{"compound": "(11-21)-oriented HfIrSn surface", "space_group": "P-62m, no. 189", "method": "r²SCAN", "surface energy σ [J/m^2]": 1.38}
{"compound": "(130)-oriented Mn3As surface", "space_group": "Cmcm, no. 63", "method": "r²SCAN", "surface energy σ [J/m^2]": 0.96}
{"compound": "(111)-oriented Mg2PdIn surface", "space_group": "F-43m, no. 216", "method": "r²SCAN", "surface energy σ [J/m^2]": 0.80}
{"compound": "(331)-oriented half-Heusler TaCoSn surface", "system": "no spin", "method": "r²SCAN", "remark": "may be polar", "surface energy σ [J/m^2]": 2.51}
{"compound": "(10-1)-oriented Ho2Mo2C3 surface", "space_group": "C2/m, no. 12", "method": "r²SCAN", "surface energy σ [J/m^2]": 2.22}
{"compound": "(110)-oriented Ag2MnSiSe4 surface", "space_group": "Pc, no. 7", "method": "r²SCAN", "surface energy σ [J/m^2]": 0.25}
{"compound": "TaBr4Cl", "space_group": "P-1", "system": "(100) surface", "method": "r²SCAN", "surface energy σ [J/m^2]": 0.03}
{"compound": "(01-12)-oriented Lu3Mg2CrS8 surface", "space_group": "R-3m, no. 166", "method": "r²SCAN", "surface energy σ [J/m^2]": 0.65}
{"compound": "(112)-oriented La2MgGeO6 surface", "space_group": "P2_1/c, no. 14", "method": "r²SCAN", "surface energy σ [J/m^2]": 1.27}
{"compound": "(21-31)-oriented TbNi2Ir3 surface", "space_group": "P6/mmm, no. 191", "system": "no spin", "method": "r²SCAN", "surface energy σ [J/m^2]": 2.36}
{"compound": "HfMnCo4", "space_group": "F-43m", "system": "(111) surface", "method": "r²SCAN", "surface energy σ [J/m^2]": 2.58}
{"compound": "(10-12)-oriented CaSb4Te7 surface", "space_group": "P-3m1, no. 164", "method": "r2SCAN+rVV10", "surface energy σ [J/m^2]": 0.46}
{"compound": "(010)-oriented double perovskite calcium magnesium tungstate surface", "method": "r²SCAN", "surface energy σ [J/m^2]": 1.23}
{"compound": "(103)-oriented BaAgSeF surface", "space_group": "P4/nmm, no. 129", "method": "r2SCAN+rVV10", "surface energy σ [J/m^2]": 0.75}
{"compound": "(11-20)-oriented CoTi3S6 surface", "space_group": "R-3, no. 148", "method": "r²SCAN", "surface energy σ [J/m^2]": 0.65}
{"compound": "(120)-oriented FeCo2B surface", "space_group": "Pnma, no. 62", "method": "r²SCAN", "surface energy σ [J/m^2]": 2.82}